Simulation summary

Compound, Symmetry, Case, Theory, Remark, Result
fluorite CaF2, -, "Ca vacancy paired with interstitial H (V_Ca–H_i), charge -1, C2v symmetry, local vibrational mode: the 2nd highest of 4, an asymmetric F-H-F stretch", HSE06 at r2SCAN's lattice, -, vibrational wavenumber in the harmonic approximation using a cell with 72 sites and a single k point 1291 cm^-1
amorphous SiO2 with 2.1 OSiMe3 and 2.1 OH per nm², -, "C atom (in C3H6O2; bonded to 3 H and C) of reacted EtCOOH (turned into C4H9O2 (with CH3 from the slab, on Si)), coverage 0.69 per nm²", HSE06 ΔSCF on r2SCAN+rVV10 geometries, "its lab check passed, but had no case like this; one small patch, and a learned potential made the glass; the surface is metastable, as it has a lower form; other products may be lower", binding energy E_b of the carbon 1s level with respect to the vacuum level of the surface without adsorbates (calibrated to one measured line) 289.73 eV
Cl2 on the clean bixbyite In2O3(111) surface, -, "coverage 0.56 × 10¹⁴ cm⁻², molecular state", rev-vdW-DF2//r2SCAN+rVV10, "not checked against measurements; at best metastable, as a reacted form is lower in r2SCAN+rVV10", E_ads (negative for stable adsorption) -0.55 eV
(CH3)3CNH2(ads) on O-precovered Ru(0001) with an O areal density of 9.8 × 10^14 cm⁻², -, 1.02 nm² surface supercell, RPBE//rev-vdW-DF2, the same calculation in rev-vdW-DF2 missed its lab check on clean surfaces, adsorption energy (negative values indicate binding) -0.41 eV; weakening of adsorption relative to the clean surface (positive if weaker) -0.10 eV
the reaction CH3CH2I* → CH3CHI* + H* on Mo(110) precovered with 10.7 CO per nm², -, 1.12 nm² cell, RPBE//rev-vdW-DF2, "not checked against measurements; the layer rearranges into a higher form than its reference, and a lower one may exist; an adsorbed state may be short-lived", reaction energy for separately adsorbed reactants and products 1.63 eV
cubic CoSi2 (cobalt silicide), Fm-3m, "phosphorus trapped by the cobalt vacancy, phosphorus with 8 Si in its first coordination shell", RPBE on rescaled r2SCAN geometries, not checked against measurements, "E_b of interstitial P to the vacancy (no ZPE, E_b > 0 for attraction) 1.57 eV; energy released when the vacancy captures an interstitial P atom (positive if exothermic, with r²SCAN zero-point correction) 1.58 eV"
m-HfO2, -, "Mg replacing Hf paired with an O vacancy (Mg_Hf–V_O), O site in a shell of 3 Hf, mean radius 2.08 Å, charge states +1 and 0 with net moments of 1 μB and 0 μB respectively", HISS, one charge is never the lowest (negative U); such values missed their lab check, photoluminescence linewidth at 0 K for recombination of a conduction-band electron with the defect in charge state +1 0.60 eV
GaN (gallium nitride), -, "As replacing N paired with As replacing N (As_N–As_N), charge +1, spin 1/2, about Cs symmetry, nucleus: Ga with 3 N at 1.92 to 1.93 Å and 1 As at 2.29 Å, 2.29 Å from the atom with the most spin, mean of 2 alike", DD-PBE0 on HSE06 geometries, the isotropic part lacks core polarization, Fermi contact term for ⁶⁹Ga -23.4 MHz; axial hyperfine coupling constant b of ⁶⁹Ga (with A∥ = a + 2b) -1.02 MHz
amorphous In-Ga-Zn oxide (In:Ga:Zn = 5:1:6), -, "O atom (bonded to 2 In and 2 Zn; 3.59 Å from the defect) at interstitial H (charge +1; as a hydroxyl; nearest metals Zn at 2.4 Å, Ga at 2.6 Å, Zn at 2.6 Å, Zn at 2.7 Å and In at 2.8 Å)", HSE06 on r2SCAN geometries, such values missed their lab check; a learned potential made the glass, C_Q(¹⁷O) 1.80 MHz
SiMe3Cl adsorbed on bare 4H-SiC(11-20), -, "coverage 0.93 × 10¹⁴ cm⁻², molecular state", r2SCAN+rVV10, "at best metastable, as a reacted form is lower in r2SCAN+rVV10", net charge of the adsorbed species by Bader partitioning 0.01 e; shift in the local vacuum level above the surface upon adsorption -1.41 eV
rutile TiO2, P42/mnm, "Mg on Ti's site next to a vacancy of O, charge 0, atom: O with 2 Ti at 1.85 to 1.87 Å and 1 Mg at 1.94 Å, 1.9 Å from the defect", PBEsol ΔSCF on r2SCAN geometries, such values missed their lab check, ΔBE(O 1s) vs. defect-free bulk -0.11 eV
MoP, P-6m2, "dissolved Ga, rich limits set by the pure elements or spontaneous vacancies, ignoring other compounds", r²SCAN, not checked against measurements, "activation energy for interstitial diffusion at equilibrium under Mo-rich conditions, referenced to the most stable site 6.20 eV; activation energy for interstitial diffusion at equilibrium under P-rich conditions, referenced to the most stable site 4.79 eV"
wurtzite AlN, P63mc, "Ge on Al's site next to Ti on Al's site, charge +1, spin 1/2, about Cs symmetry, nucleus: Ge with 4 N at 1.86 to 1.89 Å, part of the defect, 3.24 Å from the atom with the most spin", PBEsol on HSE06 geometries, the isotropic part lacks core polarization, isotropic hyperfine coupling A_iso of the ⁷³Ge nucleus -41.3 MHz; ⁷³Ge anisotropic hf coupling A_aniso (A∥ = A_iso + 2A_aniso) -0.94 MHz
Mo2C, Pbcn, "ζ-Fe2N-type structure, axes a < c < b, in shear on (010) along [100], other stresses relaxed", r²SCAN, past the first instability in r2SCAN, true stress in shear at 17.5% strain 24.3 GPa; true stress in shear at 21% strain 25.4 GPa; true stress in shear at 24.5% strain 26.1 GPa; true stress in shear at 28% strain 25.2 GPa
clean α-Al2O3(0001), -, "Si atom (bonded to 3 O of the surface) of reacted SiCl2 (split into Si (on O) and 2 × Cl (on Al)), coverage = 0.73/nm2", HSE06 ΔSCF on r2SCAN+rVV10 geometries, not checked against measurements; other products may be lower, Si 2p3/2 BE shift from Si with 2 bonded Cl neighbors in SiCl2 vapor -2.96 eV
InP (indium phosphide), -, "diffusion of interstitial Pt, path: the lowest for long-range travel, charge 0", r²SCAN, it may have changed its form; this method missed its lab check, migration energy at +2% biaxial strain in the (001) plane for the most favorable orientation 0.930 eV
a-In–Ga–Zn–O with cation ratio In:Ga:Zn = 1:1:2, -, "O atom (bonded to 4 Zn; 3.70 Å from the defect) at interstitial H (charge +1; as a hydroxyl; nearest metals Zn at 2.4 Å, Zn at 2.6 Å, Ga at 2.6 Å, In at 2.8 Å and Ga at 2.8 Å)", r²SCAN, "not checked against measurements; a learned potential made the glass; without the cell's charged background, about 0.2 eV higher per unit of positive charge; with the core hole its sign may differ", initial-state O 1s core-level binding energy shift relative to the O average in the defect-free film -0.03 eV; initial-state O 1s core-level binding energy shift relative to the same atom in the defect-free structure 0.20 eV
free-standing (110) slab of tetragonal (P42/nmc) Hf0.5Zr0.5O2 with 6 cation layers, -, "Miller indices referred to a 3.6 × 3.6 × 5.2 Å cell, alternating Hf and Zr planes, 1 O each replaced by 2 Cl per surface per 26 Å² cell", r2SCAN on r2SCAN+rVV10 geometries, "not checked against measurements; the film left that phase as it relaxed, and what it became depends on the search", "slab excess energy over the bulk crystal and isolated HCl and H2O at 0 K, divided by the combined area of both faces 0.762 J/m^2; E_rel w.r.t. bulk monoclinic P21/c, HCl(g) and H2O(g) at 0 K 321.9 meV per cation; size of the vacuum-level shift from one face to the other 0.11 eV"
cubic BN, F-43m, "Mn replacing B (Mn_B), charge 0, spin 2, about D2d symmetry, nucleus: B with 4 N at 1.55 to 1.57 Å, 4.44 Å from the atom with the most spin, mean of 12 alike", HSE06, the ground state is unsure; in a test radical the isotropic part was over 25% off the all-electron value, isotropic hyperfine parameter a for ¹¹B 0.02 MHz; ¹¹B anisotropic hyperfine constant b (A∥ = a + 2b) 0.28 MHz
a-In–Ga–Zn–O with cation ratio In:Ga:Zn = 1:3:2, -, "O atom (bonded to 1 In, 1 Ga and 1 Zn at 1.85 to 2.05 Å), sample 8, generated by quenching, no defect introduced", HSE06 on r2SCAN geometries, such values missed their lab check; a learned potential made the glass, C_Q(¹⁷O) 5.19 MHz
trigonal intermetallic Ni2Al3, P-3m1, "vacancy-assisted Pt migration, substituting for Ni, as a complex with a vacant Ni site", r²SCAN, -, "Q_Bader(Pt), lowest-energy state -4.07 e; m_Pt, lowest-energy state 0 μB; ground-state relaxation volume 5.3 Å³; shortest Pt-Al distance in the lowest-energy state 2.46 Å; shortest Pt-Ni distance in the lowest-energy state 2.75 Å"
interfacial Nb in the Ir(111)/Ti-TiN(111) coincidence interface (Ti-terminated TiN), -, "area per solute 1.02 nm², supercell with 16:13 surface cells, rotation angle 13.9°, in-plane strains in TiN of 0.8% and 0.8%", r²SCAN, "this method missed its lab check; an idealized interface, with no sites tried inside the TiN; the conductor would break within itself first", "Rice-Wang embrittlement energy per solute atom, signed negative for embrittlers and positive for cohesion enhancers, solute ending up on the Ir fracture surface -0.48 eV; change in work of separation per unit area (solute on the Ir fracture surface) -0.08 J/m^2"
the reaction SiBr2Cl2* → SiBr2Cl* + Cl* on Si-terminated ZrSi2(021) (axes c < a < b), -, -, harmonic transition-state theory on RPBE//rev-vdW-DF2, DFT didn't follow the whole path, base-10 logarithm of the per-site reverse rate constant in s⁻¹ at 300 °C and unit coverages -2.8; common logarithm of the reaction probability per molecule striking the surface from the gas at 300 °C -12.4
amorphous In-Zn oxide (In:Zn = 1:2), -, "In atom (bonded to 6 O; 3.39 Å from the defect) at an O vacancy (charge 0; the missing O was bonded to 2 In and 2 Zn; nearest metals In at 1.8 Å, Zn at 1.8 Å, Zn at 2.5 Å, In at 2.7 Å and Zn at 3.1 Å)", HSE06 on r2SCAN geometries, "such values missed their lab check, which had only other elements; a learned potential made the glass", ¹¹⁵In NQCC (C_Q) 132 MHz